At the HSE06+D3 level, CuSbTe2 (Pnma) shows a ΔE_f of -0.09 eV/atom.
According to r2SCAN meta-GGA, ZrPdPt2 (Cmcm) has a ΔE_f of -1.05 eV/atom.
At the rev-vdW-DF2 level, Si8Sb6As8Te9 (P312, trigonal) shows a ΔE_f of -0.07 eV/atom.
According to r2SCAN+rVV10, berndtite (SnS2) (P-3m1, trigonal) has a ΔE_f of -0.52 eV/atom. Experimentally, it has a formation enthalpy of -40 kcal/mol (berndtite).